Task: estimate the r²SCAN+U result for CsMnGaF6 [Imma].
Answer: effective mass of holes in the b direction 26 m_e

Q: What does r²SCAN+rVV10 give for Cs3Al2As3 [P21/m]?
A: The effective mass of holes in the b direction is 0.96 m_e, the hole effective mass at 2° from the c axis is 0.97 m_e and the mh* (2° from a*) is 13 m_e.

Task: estimate the r²SCAN+U result for NiCr3(PO4)4 [Pm].
Answer: effective mass of holes in the b direction 8.4 m_e, effective mass of holes in the c direction 9.5 m_e and mh* (∥ a) 24 m_e

Q: What does r2SCAN meta-GGA give for Cs2AcIO6 [R-3m]?
A: The basal-plane hole effective mass is 11 m_e.

Q: What does r2SCAN meta-GGA give for Ba2YbTaO6 [I4/m]?
A: The basal-plane hole effective mass is 3.8 m_e and the effective mass of holes in the c direction is 3.8 m_e.

Q: What does r2SCAN meta-GGA give for CsBaCrH6 [P3m1]?
A: The effective mass of holes in the c direction is 32 m_e.

Task: estimate the r²SCAN+rVV10 result for C6H18O8P2Zn [C2/c].
Answer: effective hole mass along a direction tilted 32° from the normal to the a–b plane 0.53 m_e and hole mass along an axis tilted 11° from [10−1] 16 m_e

Task: estimate the r2SCAN meta-GGA result for Na2S2O6 [P-31m].
Answer: effective mass of holes in the c direction 0.58 m_e

Task: estimate the r2SCAN meta-GGA result for Ba2NbO3N [Immm].
Answer: effective mass of holes in the b direction 0.15 m_e and mh* (∥ a) 0.98 m_e

Task: estimate the r2SCAN meta-GGA result for Pb4Zr2Ta2O13 [P1].
Answer: hole effective mass at 33° from the normal to the ac plane 2.0 m_e, hole effective mass at 40° from the b axis 4.4 m_e and hole eff. mass (10° from a) 6.8 m_e

Q: What does r2SCAN meta-GGA give for LaHfTa3O11 [C2]?
A: The hole eff. mass (3° from a) is 1.1 m_e, the effective mass of holes in the b direction is 1.9 m_e and the effective hole mass along a direction tilted 3° from the normal to the a–b plane is 16 m_e.

Q: What does r²SCAN+rVV10 give for K2LiInAs2 [Cmce]?
A: The effective mass of holes in the c direction is 0.51 m_e, the mh* (∥ a) is 0.54 m_e and the effective mass of holes in the b direction is 22 m_e.

Task: estimate the r²SCAN+U result for Li4Cr3Sn2V3O16 [P1].
Answer: effective mass of holes in the [1−10] direction 6.2 m_e

Q: What does r²SCAN+rVV10 give for TlTbP2Se6 [P21]?
A: The mh* (∥ a) is 0.62 m_e, the effective mass of holes in the b direction is 1.4 m_e and the effective mass of holes in the c direction is 2.6 m_e.

Task: estimate the r²SCAN+rVV10 result for GeOSe [P21/c].
Answer: effective mass of holes in the c direction 2.4 m_e, effective mass of holes in the b direction 2.5 m_e and mh* normal to the bc plane 27 m_e

Task: estimate the r2SCAN meta-GGA result for LiSr2PuO6 [P21/c].
Answer: effective mass of holes in the b direction 3.2 m_e, hole effective mass at 17° from the c axis 5.6 m_e and mh* (17° from a*) 8.4 m_e

Task: estimate the r²SCAN+rVV10 result for ordered ZrI1.5Cl1.5 [P-62m].
Answer: basal-plane hole effective mass 33 m_e and effective mass of holes in the c direction 0.10 m_e

Q: What does r²SCAN+U+rVV10 give for CaFe2Cl8 [C2/c]?
A: The effective hole mass along a direction tilted 21° from the normal to the a–b plane is 4.9 m_e, the effective mass of holes in the b direction is 8.7 m_e and the hole mass along an axis tilted 2° from [10−1] is 23 m_e.

Q: What does r²SCAN+rVV10 give for Na2ZnSn2S6 [Fdd2]?
A: The mh* (∥ a) is 1.1 m_e, the effective mass of holes in the c direction is 4.1 m_e and the effective mass of holes in the b direction is 14 m_e.

Task: estimate the r2SCAN meta-GGA result for LiTeF5 [Cc].
Answer: hole effective mass at 2° from the c axis 4.4 m_e, mh* (2° from a*) 7.8 m_e and effective mass of holes in the b direction 17 m_e

Task: estimate the r²SCAN+U+rVV10 result for MnIn2Br4 [Fddd].
Answer: effective mass of holes in the c direction 2.5 m_e, effective mass of holes in the b direction 3.4 m_e and mh* (∥ a) 4.9 m_e

Q: What does r2SCAN meta-GGA give for AgAlGeO4 [I-4]?
A: The basal-plane hole effective mass is 3.3 m_e and the effective mass of holes in the c direction is 17 m_e.

Q: What does r2SCAN meta-GGA give for CsCoHfS3 [P21/m]?
A: The effective mass of holes in the b direction is 2.0 m_e, the mh* (11° from a*) is 8.5 m_e and the hole effective mass at 11° from the c axis is 14 m_e.

Task: estimate the r²SCAN+U result for CaNi2O4 [Pbcm].
Answer: mh* (∥ a) 0.83 m_e, effective mass of holes in the b direction 1.7 m_e and effective mass of holes in the c direction 4.8 m_e

Q: What does r2SCAN meta-GGA give for LuAgSe2 [P-3m1]?
A: The basal-plane hole effective mass is 0.35 m_e and the effective mass of holes in the c direction is 0.67 m_e.

Q: What does r2SCAN meta-GGA give for Cd3O2 [Cc]?
A: The effective hole mass along a direction tilted 9° from the normal to the a–b plane is 0.26 m_e, the hole eff. mass (9° from a) is 0.88 m_e and the effective mass of holes in the b direction is 2.1 m_e.

Q: What does r²SCAN+rVV10 give for Ba3Ga2Sb4 [C2/c]?
A: The hole effective mass at 6° from the c axis is 0.17 m_e, the mh* (6° from a*) is 0.63 m_e and the effective mass of holes in the b direction is 0.81 m_e.

Task: estimate the r²SCAN+rVV10 result for NaCaInBr6 [P-31c].
Answer: basal-plane hole effective mass 18 m_e and effective mass of holes in the c direction 1.1 m_e

Q: What does r²SCAN+rVV10 give for SrYCuTe2Se [Cmcm]?
A: The mh* (∥ a) is 0.39 m_e, the effective mass of holes in the b direction is 0.70 m_e and the effective mass of holes in the c direction is 0.98 m_e.

Task: estimate the r²SCAN+rVV10 result for Li2Ba4Cd3As6 [Cmcm].
Answer: mh* (∥ a) 0.23 m_e, effective mass of holes in the b direction 0.78 m_e and effective mass of holes in the c direction 8.4 m_e

Task: estimate the r²SCAN+rVV10 result for C40H32N2O2 [C2].
Answer: mh* (∥ a) 48 m_e

Task: estimate the r²SCAN+rVV10 result for Cs2Cr2USe6 [C2/m].
Answer: effective mass of holes in the b direction 2.8 m_e and mh* (∥ a) 6.7 m_e